Computed values

cubic TbS (space group Fm-3m, #225) by isotropic Eliashberg theory in r²SCAN -> superconducting temperature by isotropic Eliashberg theory 3.3 K
monoclinic Ca$_{2}$C (space group C2/m, #12) by isotropic Eliashberg theory in PBEsol -> superconducting temperature by isotropic Eliashberg theory 0.0 K
tetragonal Ti$_{3}$Ta$_{2}$Sb (space group P4/mmm, #123) by isotropic Eliashberg theory in PBEsol -> superconducting temperature by isotropic Eliashberg theory 4.5 K
rhombohedral Nb$_{2}$B$_{2}$C (space group R-3m, #166) by isotropic Eliashberg theory in PBEsol -> superconducting temperature by isotropic Eliashberg theory 10.1 K
cubic Li$_{2}$PdP (space group F-43m, #216) by isotropic Eliashberg theory in r²SCAN -> superconducting temperature by isotropic Eliashberg theory 6.2 K
L12 HfAl$_{3}$ by isotropic Eliashberg theory in PBEsol -> superconducting temperature by isotropic Eliashberg theory 0.1 K
Ti2TlC (space group P63/mmc) by isotropic Eliashberg theory in PBEsol -> superconducting temperature by isotropic Eliashberg theory 0.0 K
SrCaRh4 (space group F-43m) by isotropic Eliashberg theory in r²SCAN -> superconducting temperature by isotropic Eliashberg theory 17.5 K